- SiHBr₃* on Si-terminated t-MoSi₂(112): detailed balance with unit sticking on r2SCAN+rVV10//rev-vdW-DF2 (remark: the same calculation in rev-vdW-DF2 missed its lab check on binding energies) lg(k_des/s⁻¹) at T = 200 °C 11.8, lg(k_des/s⁻¹) at T = 300 °C 12.6, lg(k_des/s⁻¹) at T = 400 °C 13.1
- CH₂CHCCH/Rh(211) adsorption system: detailed balance with unit sticking on r2SCAN+rVV10//rev-vdW-DF2 (remark: the same calculation in rev-vdW-DF2 missed its lab check on binding energies; the slab's lower magnetic state isn't used) lg(k_des/s⁻¹) at T = 200 °C -27.3, lg(k_des/s⁻¹) at T = 300 °C -19.2, lg(k_des/s⁻¹) at T = 400 °C -13.5
- atomic Br adsorbed on N-terminated ε-TaN(10-11): detailed balance with unit sticking on RPBE//rev-vdW-DF2 (remark: the same calculation in rev-vdW-DF2 missed its lab check on binding energies) lg(k_des/s⁻¹) at T = 200 °C -25.5, lg(k_des/s⁻¹) at T = 300 °C -18.6, lg(k_des/s⁻¹) at T = 400 °C -13.8
- Si2H6 adsorbed on Mo(111): detailed balance with unit sticking on RPBE//rev-vdW-DF2 (remark: the same calculation in rev-vdW-DF2 missed its lab check on binding energies; some starts fell apart, so it may be short-lived) lg(k_des/s⁻¹) at T = 200 °C 5.6, lg(k_des/s⁻¹) at T = 300 °C 7.6, lg(k_des/s⁻¹) at T = 400 °C 8.9
- Al(acac)(CH₃)₂(ads) on IrAl(110) terminated by a mixed Al/Ir layer, acac: acetylacetonate: detailed balance with unit sticking on optB88-vdW//rev-vdW-DF2 (remark: the same calculation in rev-vdW-DF2 missed its lab check on binding energies; a bond is so stretched that an adsorbate may be little more than its pieces) lg(k_des/s⁻¹) at T = 200 °C 3.7, lg(k_des/s⁻¹) at T = 300 °C 7.0, lg(k_des/s⁻¹) at T = 400 °C 9.2
- O2 adsorbed on Si-terminated NbSi2(10-12): detailed balance with unit sticking on RPBE//rev-vdW-DF2 (remark: the same calculation in rev-vdW-DF2 missed its lab check on binding energies; some starts fell apart, so it may be short-lived) lg(k_des/s⁻¹) at T = 200 °C -4.2, lg(k_des/s⁻¹) at T = 300 °C -0.6, lg(k_des/s⁻¹) at T = 400 °C 1.9
- MoOI₂ on Si-terminated Mo₅Si₃(110): detailed balance with unit sticking on optB88-vdW//rev-vdW-DF2 (remark: the same calculation in rev-vdW-DF2 missed its lab check on binding energies) lg(k_des/s⁻¹) at T = 200 °C -28.9, lg(k_des/s⁻¹) at T = 300 °C -20.4, lg(k_des/s⁻¹) at T = 400 °C -14.5
- CH₃ adsorbed on the Al-terminated (110) surface of γ-TiAl: detailed balance with unit sticking on optB88-vdW//rev-vdW-DF2 (remark: the same calculation in rev-vdW-DF2 missed its lab check on binding energies) lg(k_des/s⁻¹) at T = 200 °C -3.7, lg(k_des/s⁻¹) at T = 300 °C -0.4, lg(k_des/s⁻¹) at T = 400 °C 1.8
- CH₃NC(CH₃)NCH₂/Ru(0001) adsorption system: detailed balance with unit sticking on optB88-vdW//rev-vdW-DF2 (remark: the same calculation in rev-vdW-DF2 missed its lab check on binding energies) lg(k_des/s⁻¹) at T = 200 °C -15.9, lg(k_des/s⁻¹) at T = 300 °C -9.9, lg(k_des/s⁻¹) at T = 400 °C -5.7
- SiI₄(ads) on Si-terminated TiSi₂(111), C54 phase: detailed balance with unit sticking on optB88-vdW//rev-vdW-DF2 (remark: the same calculation in rev-vdW-DF2 missed its lab check on binding energies) lg(k_des/s⁻¹) at T = 200 °C 8.3, lg(k_des/s⁻¹) at T = 300 °C 9.7, lg(k_des/s⁻¹) at T = 400 °C 10.7
- CH3Cl adsorbed on Al-terminated Al3Ti(110): detailed balance with unit sticking on r2SCAN+rVV10//rev-vdW-DF2 (remark: the same calculation in rev-vdW-DF2 missed its lab check on binding energies) lg(k_des/s⁻¹) at T = 200 °C 11.5, lg(k_des/s⁻¹) at T = 300 °C 11.9, lg(k_des/s⁻¹) at T = 400 °C 12.2
- C₂H₄/Cu(111) adsorption system: detailed balance with unit sticking on optB88-vdW//rev-vdW-DF2 (remark: the same calculation in rev-vdW-DF2 missed its lab check on binding energies) lg(k_des/s⁻¹) at T = 200 °C 11.6, lg(k_des/s⁻¹) at T = 300 °C 12.2, lg(k_des/s⁻¹) at T = 400 °C 12.6
- HF adsorbed on Al-terminated theta-CuAl₂(001): detailed balance with unit sticking on rev-vdW-DF2 (remark: this method missed its lab check on binding energies; some starts fell apart, so it may be short-lived) lg(k_des/s⁻¹) at T = 200 °C 12.2, lg(k_des/s⁻¹) at T = 300 °C 12.5, lg(k_des/s⁻¹) at T = 400 °C 12.7
- WH2Cp2 adsorbed on W(110): detailed balance with unit sticking on RPBE//rev-vdW-DF2 (remark: the same calculation in rev-vdW-DF2 missed its lab check on binding energies; some starts fell apart, so it may be short-lived) lg(k_des/s⁻¹) at T = 200 °C -12.7, lg(k_des/s⁻¹) at T = 300 °C -7.4, lg(k_des/s⁻¹) at T = 400 °C -3.7
- CoCp(CO)2 adsorbed on Co(0001): detailed balance with unit sticking on r2SCAN+rVV10//rev-vdW-DF2 (remark: the same calculation in rev-vdW-DF2 missed its lab check on binding energies; its magnetic state may differ from rev-vdW-DF2's) lg(k_des/s⁻¹) at T = 200 °C -9.7, lg(k_des/s⁻¹) at T = 300 °C -4.7, lg(k_des/s⁻¹) at T = 400 °C -1.3
- SiCl4 adsorbed on Si-terminated tetragonal WSi2(112): detailed balance with unit sticking on rev-vdW-DF2 (remark: this method missed its lab check on binding energies) lg(k_des/s⁻¹) at T = 200 °C 11.9, lg(k_des/s⁻¹) at T = 300 °C 12.5, lg(k_des/s⁻¹) at T = 400 °C 12.9
- Al(acac)I2 adsorbed on Al/Sc-terminated Al3Sc(111), acac: acetylacetonate: detailed balance with unit sticking on rev-vdW-DF2 (remark: this method missed its lab check on binding energies) lg(k_des/s⁻¹) at T = 200 °C -5.1, lg(k_des/s⁻¹) at T = 300 °C -0.8, lg(k_des/s⁻¹) at T = 400 °C 2.1
- adsorbed Al(C₂H₅)₃ on Al/Co-terminated CoAl(110): detailed balance with unit sticking on optB88-vdW//rev-vdW-DF2 (remark: the same calculation in rev-vdW-DF2 missed its lab check on binding energies; some starts fell apart, so it may be short-lived) lg(k_des/s⁻¹) at T = 200 °C 1.2, lg(k_des/s⁻¹) at T = 300 °C 4.2, lg(k_des/s⁻¹) at T = 400 °C 6.2
- CH3CHCH2 adsorbed on Si-terminated NiSi2(111): detailed balance with unit sticking on optB88-vdW//rev-vdW-DF2 (remark: the same calculation in rev-vdW-DF2 missed its lab check on binding energies) lg(k_des/s⁻¹) at T = 200 °C 6.8, lg(k_des/s⁻¹) at T = 300 °C 8.7, lg(k_des/s⁻¹) at T = 400 °C 10.1
- SiCl(CH₃)₃/Ir(111) adsorption system: detailed balance with unit sticking on optB88-vdW//rev-vdW-DF2 (remark: the same calculation in rev-vdW-DF2 missed its lab check on binding energies) lg(k_des/s⁻¹) at T = 200 °C 9.0, lg(k_des/s⁻¹) at T = 300 °C 10.1, lg(k_des/s⁻¹) at T = 400 °C 10.9
- adsorbed AlH₂F on Al/Rh-terminated RhAl(110): detailed balance with unit sticking on r2SCAN+rVV10//rev-vdW-DF2 (remark: the same calculation in rev-vdW-DF2 missed its lab check on binding energies) lg(k_des/s⁻¹) at T = 200 °C -21.7, lg(k_des/s⁻¹) at T = 300 °C -15.2, lg(k_des/s⁻¹) at T = 400 °C -10.7
- SiH₃I on Si-terminated HfSi(210) (b < c < a setting): detailed balance with unit sticking on optB88-vdW//rev-vdW-DF2 (remark: the same calculation in rev-vdW-DF2 missed its lab check on binding energies; some starts fell apart, so it may be short-lived) lg(k_des/s⁻¹) at T = 200 °C -2.9, lg(k_des/s⁻¹) at T = 300 °C 0.5, lg(k_des/s⁻¹) at T = 400 °C 2.9
- HMe-amd adsorbed on Ru/Si-terminated CsCl-type RuSi(110), HMe-amd: N,N'-dimethylacetamidine: detailed balance with unit sticking on optB88-vdW//rev-vdW-DF2 (remark: the same calculation in rev-vdW-DF2 missed its lab check on binding energies) lg(k_des/s⁻¹) at T = 200 °C 4.4, lg(k_des/s⁻¹) at T = 300 °C 6.7, lg(k_des/s⁻¹) at T = 400 °C 8.3
- cyclo[CH2CH2CH2CH2CHCH] adsorbed on Al-terminated RuAl(100): detailed balance with unit sticking on optB88-vdW//rev-vdW-DF2 (remark: the same calculation in rev-vdW-DF2 missed its lab check on binding energies) lg(k_des/s⁻¹) at T = 200 °C 7.5, lg(k_des/s⁻¹) at T = 300 °C 9.2, lg(k_des/s⁻¹) at T = 400 °C 10.4